First-principles data

r²SCAN gives Gd2ZrO5 (space group No. 63) a 5d orbital population per Gd atom (occupied states) of 1.2, a barycentre of the filled part of the Gd 5d band referenced to the valence band edge Ev of -2.24 eV, a 4f orbital population per Gd atom (occupied states) of 7.1, a barycentre of the filled part of the Gd 4f band referenced to the valence band edge Ev of -1.86 eV, a 4d orbital population per Zr atom (occupied states) of 1.7 and a barycentre of the filled part of the Zr 4d band referenced to the valence band edge Ev of -2.69 eV.
r²SCAN predicts that Cs4PaO5 (space group No. 2) has a 5p orbital population per Cs atom (occupied states) of 5.9, a barycentre of the filled part of the Cs 5p band referenced to the valence band edge Ev of -7.83 eV, a 6d orbital population per Pa atom (occupied states) of 1.7, a barycentre of the filled part of the Pa 6d band referenced to the valence band edge Ev of -2.28 eV, a 5f orbital population per Pa atom (occupied states) of 1.6 and a barycentre of the filled part of the Pa 5f band referenced to the valence band edge Ev of -1.24 eV.
r²SCAN predicts that LuCu6O8Br (space group No. 225) has a 5d orbital population per Lu atom (occupied states) of 1.1, an occupied Lu 5d band centre relative to EF of -4.73 eV, a 4f orbital population per Lu atom (occupied states) of 14, an occupied Lu 4f band centre relative to EF of -2.51 eV, a 3d orbital population per Cu atom (occupied states) of 9.2 and an occupied Cu 3d band centre relative to EF of -3.00 eV.
r²SCAN+U predicts that Sr2Ca2CuCo3O12 (space group No. 6) has a 3d orbital population per Cu atom (occupied states) of 9.0, an occupied Cu 3d band centre relative to EF of -3.29 eV, a 3d orbital population per Co atom (occupied states) of 6.8, an occupied Co 3d band centre relative to EF of -4.86 eV, a 2p orbital population per O atom (occupied states) of 5.0 and an occupied O 2p band centre relative to EF of -2.43 eV.
r²SCAN gives La5FeAu2 (space group Pbam) a 5d orbital population per La atom (occupied states) of 2.3, an occupied La 5d band centre relative to EF of -1.49 eV, a 4f orbital population per La atom (occupied states) of 0.2, an occupied La 4f band centre relative to EF of -1.39 eV, a 3d orbital population per Fe atom (occupied states) of 6.9 and an occupied Fe 3d band centre relative to EF of -1.53 eV.
r²SCAN+rVV10 gives BaTeSe (space group Imm2) a 4p orbital population per Se atom (occupied states) of 5.0 and an occupied Se 4p band centre relative to EF of -2.59 eV.
r²SCAN+U predicts that Ba3HfV2O9 (space group C2) has a 2p orbital population per O atom (occupied states) of 5.1 and a barycentre of the filled part of the O 2p band referenced to the valence band edge Ev of -3.15 eV.
r²SCAN predicts that YMgPd5As2 (space group No. 123) has a 4p orbital population per As atom (occupied states) of 3.6 and an occupied As 4p band centre relative to EF of -4.87 eV.